DFT results

With r²SCAN, we obtain for BeP2N4 [P21/m] a ΔHf of -0.69 eV atom⁻¹.
Calculations on monoclinic MnGeO₄ [P2₁/c] with r²SCAN yield a ΔHf of -1.91 eV atom⁻¹.
With r²SCAN, we obtain for Cu2AuVSe4 [P31] a ΔHf of -0.48 eV atom⁻¹.
With r²SCAN, we obtain for MgTa3N4 [P63/mmc] a ΔHf of -1.32 eV atom⁻¹.
With r²SCAN, we obtain for NiAs-type AlAs a ΔHf of -0.31 eV atom⁻¹. Experiment gives AlAs (F-43m) a formation enthalpy of -116.32 kJ/mol, or -0.60279 eV/atom (298.15 K).
With r²SCAN, we obtain for orthorhombic MgSiAs₂ [C222] a ΔHf of -0.39 eV atom⁻¹.
With r²SCAN, we obtain for rhombohedral Li₂Hf₃N₄ [R3̄m] a ΔHf of -1.59 eV atom⁻¹.
Calculations on monoclinic Co₂Ga₂GeO₈ [C2/m] (treated as non-magnetic) with r2SCAN+U yield a ΔHf of -1.65 eV atom⁻¹.
Calculations on ScAlBr6 [R3] with r2SCAN+rVV10 yield a ΔHf of -1.59 eV atom⁻¹.
With r²SCAN, we obtain for tetragonal Sr₄PtBi₂ [I4̄2d] a ΔHf of -0.99 eV atom⁻¹.
Calculations on trigonal Sc₂Hf₂C₂NCl₂ [P3̄m1] with r²SCAN yield a ΔHf of -1.71 eV atom⁻¹.
With r2SCAN+rVV10, we obtain for ZnHf4S8 [F-43m] a ΔHf of -1.67 eV atom⁻¹.
Calculations on monoclinic Mn₇Ti₂O₁₈ [C2/m] with r2SCAN+U yield a ΔHf of -2.15 eV atom⁻¹.
With r²SCAN, we obtain for monoclinic KCaCrO₄F [C2/c] a ΔHf of -2.65 eV atom⁻¹.
With r²SCAN, we obtain for monoclinic Li₅Ag₂CuMg₄Ge₄Te₁₆ [P2] a ΔHf of -0.58 eV atom⁻¹.
Calculations on tetragonal Al₂H [P4₂/mnm] with r²SCAN yield a ΔHf of 0.34 eV atom⁻¹.